Simulation summary

At the SevenNet-l3i5 (machine-learned potential) level, a Nb-on-Hf substitution (Nb_Hf) (site 2 of 2) in Hf4GaSnN2 (space group #187) (1 in 16) shows a substitution energy of 0.9 eV. According to r2SCAN meta-GGA, MnCuGa (space group #194) has a net moment of 1.2 μB/atom. At the HSE06 hybrid DFT level, the (100) facet of Pt5Ag (space group #65) (7.9 Å film) shows a calculated band gap of 0.0 eV. At the DFT (PBEsol) level, a neutral Zn vacancy (V_Zn) in Zn3Ga5 (space group #166) (32-atom cell) (remark: doubtful) shows a density of states within about 0.4 eV of the Fermi level of 0.373 states/eV per atom. At the DFT (PBEsol) level, the (11-20) facet of MgTi2C (space group #160) (6.1 Å film) shows a surface energy of 2.2 J/m2. According to optPBE-vdW, the (100) surface of Hg3STe2 (space group Imm2) (6.7 Å film) has an ionization energy of 5.4 eV. At the DFT-LDA level, a neutral Cd vacancy (V_Cd) (site 3 of 3) in Pb4Cd3S5Te2 (space group #1) (28-atom cell, from the pure elements) (remark: doubtful: it includes the strain energy of another functional's geometry) shows a defect formation energy of 1.9 eV. At the HISS+SOC level, the (001) surface of Sr8N4O (space group F-43m) (16.2 Å film) shows a calculated band gap of 0.0 eV. According to HSE06 hybrid DFT, SrMg2Ti2O7 (space group Cm) has a lattice constant a of 5.782 Å, a lattice constant b of 16.22 Å, a lattice constant c of 5.782 Å, a density of 4.214 g/cm³, a mean distance to the nearest neighbour of 1.952 Å and a β of the conventional cell of 90.32 °. At the DFT-LDA level, Co substituting for Ti in TiGaF6 (space group R-3) (1 in 4) shows a density of states within about 0.4 eV of the Fermi level of 0.535 states/eV per atom, a spin polarisation near the Fermi level of 36.33 %, a net spin moment of the cell of 4.806 μB and a largest spin moment on one atom of 2.573 μB. At the r2SCAN+D3(BJ) level, As substituting for Te in HfVS2Te2 (space group P2/m) (1 in 8) shows a substitution energy of 1.0 eV. At the r2SCAN meta-GGA level, a P-on-Se substitution (P_Se) in CdZnSeTe (space group #160) (25% P) shows a lattice constant a of 4.196 Å, a lattice constant c of 21.91 Å, a mean distance from the doped site to its 4 nearest neighbours of 2.370 Å and a change in volume per atom of -3.193 %. At the DFT (PBEsol) level, an Au-on-Zn substitution (Au_Zn) in PdAgZnIn (space group #216) (1 in 8) (remark: doubtful) shows a substitution energy of 0.0 eV. At the HSE06+D3(BJ) level, a P-on-Sb substitution (P_Sb) in paraelectric SbSI (1 in 8) shows a substitution energy of 0.8 eV. According to DFT (PBEsol), a neutral O vacancy (Vac_O) (site 3 of 4) in Al2V2O7 (space group #15) (44-atom cell, from the pure elements) (remark: doubtful) has a defect formation energy of 5.5 eV. At the HSE06 hybrid DFT level, the (100) facet of Zr3Ta2C5 (space group #12) (9.3 Å film) shows a calculated band gap of 0.0 eV.